DFT results

ordered KNaSi<sub>0.25</sub>Ge<sub>0.75</sub>As<sub>2</sub> (C2), (001) biaxial strain, ε = -2.4% by DFT-PBE => calculated E<sub>gap</sub> 0.7 eV
ordered Hg<sub>0.5</sub>Zn<sub>0.5</sub>Se (P6<sub>3</sub>mc) by hybrid DFT (HSE06) => calculated E<sub>gap</sub> 0.4 eV
Hf<sub>3</sub>Ni (P6<sub>3</sub>/mmc), pressure: 5 GPa by optB88-vdW => calculated E<sub>gap</sub> 0.0 eV
LiSbSe<sub>2</sub> (Pmmn) by DFT (LDA) (remark: doubtful: the gap is so narrow that the bands may be crossed or inverted) => calculated E<sub>gap</sub> 0.0 eV
ZrTiNbN3 (Imm2) by rSCAN => calculated E<sub>gap</sub> 0.0 eV
S (P3<sub>1</sub>21), (11-20) biaxial strain, ε = +0.8% by r2SCAN+D4 => calculated E<sub>gap</sub> 2.1 eV; vs experimental value: unstrained S (orthorhombic, Fddd): band gap 2.6 eV
O<sub>6</sub>PbY<sub>2</sub>Zr (R32) by DFT-PBE => calculated E<sub>gap</sub> 1.9 eV
ordered Ta<sub>1.5</sub>Nb<sub>0.5</sub>O<sub>5</sub> (Pm) by hybrid DFT (HSE06) => calculated E<sub>gap</sub> 4.4 eV